YRb3F6 (space group Ia-3, No. 206) | r2SCAN+rVV10 | magnetic moment: 0.00 μB per atom
Pr8RhV4O32As3 (space group I-42m, No. 121) | r2SCAN meta-GGA | formation energy: -2.80 eV per atom
CuAl5Te4S4 (space group P1) | the study of doping limits (r2SCAN+rVV10, against HSE06's band edges) | p-type doping limit above the valence-band top: 0.93 eV | n-type doping limit below the conduction-band bottom: 0.97 eV | lower doping limit: 0.93 eV
(010) IrY2LaN surface (space group Cmcm, No. 63) | r2SCAN meta-GGA | work function: 3.08 eV
ZrHfN2IBr (space group Pm, No. 6), substitutional C impurity at the N site | the study of a defect (r2SCAN+rVV10, against HSE06's band edges) | defect's formation energy in mid-gap, under the growth that favours it: 1.82 eV
Zn2Mg2Ba2B3As4N3 (space group P-1, No. 2) | r2SCAN meta-GGA | volume: 19.6 Å³ per atom
Nb3Ti13As12 (space group R3, No. 146) | r2SCAN meta-GGA | density: 6.54 g/cm³ | energy above competing phases: 58 meV/atom | cohesive energy: 5.01 eV/atom | states at Fermi level: 0.81 per eV per atom
Al2ZnTi (space group P4/mmm, No. 123) | r2SCAN meta-GGA | bulk modulus: 117 GPa
Sc3C2 (space group C2/m, No. 12), dilute O impurity | r2SCAN meta-GGA | heat of solution of O on C's site: -7.41 eV | heat of solution of O on C's site at saturation: -0.56 eV | change of volume by one atom of O on C's site: -5.3 Å³
Co2TaAl (space group Fm-3m), (110) surface | r2SCAN meta-GGA | surface energy: 2.77 J/m²
indium monoselenide (space group R-3m, No. 166) | HSE06 hybrid DFT | calculated least direct gap: 1.11 eV | calculated band gap with spin-orbit coupling: 1.08 eV; vs experimental value: InSe (layered): smallest direct gap = 1.42 eV (optical); InSe (phase not stated): band gap = 1.26 eV (direct)
AlAgMn2 (space group P4/mmm, No. 123) | r2SCAN meta-GGA | largest atomic moment: 3.87 μB | magnetisation: 0.00 T | size of the spin polarisation at Fermi level: 0.00 % | lead of parallel spins over the best other order: -87 meV per magnetic atom
Pa2CCl (space group R-3m), (0001) surface | r2SCAN+rVV10 | surface energy: 0.83 J/m²
MoCa3O6 (space group Ia-3, No. 206) | r2SCAN+U | shear modulus: 60 GPa | Young's modulus: 154 GPa
SnPt5Sb (space group P4/mmm, No. 123) | r2SCAN meta-GGA | shear modulus: 44 GPa | Young's modulus: 123 GPa
(31-2) WBa4O7 surface (space group C2/c, No. 15) | r2SCAN meta-GGA | surface energy: 0.63 J/m²
Ba2CaSnTe4 (space group P2/m), interstitial H | r2SCAN, against HSE06's band edges | defect's donor level, below the conduction-band bottom: 1.27 eV | defect's acceptor level, above the valence-band top: 0.85 eV | defect's deepest level, from the nearer band edge: 0.85 eV | formation energy of interstitial H⁺ at the valence-band top, from H2 gas: 0.85 eV
(331) Heusler GaVRu2 surface | r2SCAN+rVV10 | surface energy: 3.24 J/m²
Cd11Zn4InNTe15 (space group Cm), no spin | HSEsol | calculated band gap: 1.18 eV
(110) Be2GeSiAs4 surface (space group I-4, No. 82) | r2SCAN meta-GGA | surface energy: 0.96 J/m²
Os2YB2 (space group I4/mmm, No. 139) | r2SCAN meta-GGA | calculated band gap: 0.00 eV
(110) SnIn16Se8S15 surface (space group Cm, No. 8) | r2SCAN meta-GGA (remark: perhaps lowered by a distortion) | surface energy: 0.35 J/m²
lithium antimonate (space group R-3, No. 148) | r2SCAN meta-GGA | density: 5.68 g/cm³ | cohesive energy: 4.35 eV/atom
NaSc30Se45 (space group C2/m) | r2SCAN meta-GGA | calculated band gap: 0.00 eV